Computed values

amorphous SiO2 with 4.1 OH per nm², reaction O-[C3H9Si]* + MoCp2H2 → O-MoH(C5H5)2* + [C3H9Si]H (MoCp2H2 = bis(cyclopentadienyl)dihydridomolybdenum) at a full inhibitor layer of (dimethylamino)trimethylsilane (bound by SiMe3(NMe2) + H* → SiC3H9* + C2H7N; 2.8 per nm²), 1.45 nm² cell, gas at 10 Pa
functional: transition-state theory on ωB97M-V//r2SCAN+rVV10
remark: not checked against measurements; a spectator ligand has slipped on or left its metal; one patch of a glass that a learned potential made; the slab has a lower form; with estimated vibrations
Arrhenius activation energy of the reaction from the adsorbed state at 250 °C: 3.66 eV
lg(k/s⁻¹) for the reaction starting from the adsorbed state, 250 °C: -22.5
log10 of the backward rate constant (s⁻¹) at 250 °C: -5.3
log10 of the reactive sticking coefficient at 250 °C: -33.7

amorphous Si3N4 with 4.3×10¹⁴ cm⁻² NH2 and 4.3×10¹⁴ cm⁻² NH, reaction [C5HF6O2]* + Mo(CO)6 → [C5HF6O2]Mo(CO)5* + CO at a full inhibitor layer of hexafluoroacetylacetone (enol) (bound by Hhfac + NH2* → C5HO2F6* + NH3; 1.7 per nm²), 1.16 nm² cell, gas at 10 Pa
functional: transition-state theory on HSE06-D3(BJ)//r2SCAN+rVV10
remark: not checked against measurements; its edge-sharing tetrahedra may be unusually reactive; one patch of a glass that a learned potential made; the slab has a lower form; with estimated vibrations
Arrhenius activation energy of the reaction from the adsorbed state at 250 °C: 1.73 eV
lg(k/s⁻¹) for the reaction starting from the adsorbed state, 250 °C: -4.4
log10 of the backward rate constant (s⁻¹) at 250 °C: 7.3
log10 of the reactive sticking coefficient at 250 °C: -18.0

Ru (0001), bare, reaction [C4H9S]* + AlMe2(OiPr) → Me* + [C4H9S]AlMe(OiPr) (AlMe2(OiPr) = isopropoxodimethylaluminium) at a full inhibitor layer of butanethiol (bound by BuSH → C4H9S* + ½ H2; 5.7 per nm²), 1.57 nm² cell, gas at 10 Pa
functional: transition-state theory on rev-vdW-DF2//r2SCAN+rVV10
remark: not checked against measurements; from a constrained structure, not a true saddle; with estimated vibrations
Arrhenius activation energy of the reaction from the adsorbed state at 250 °C: 2.38 eV
lg(k/s⁻¹) for the reaction starting from the adsorbed state, 250 °C: -11.9
log10 of the reactive sticking coefficient at 250 °C: -26.9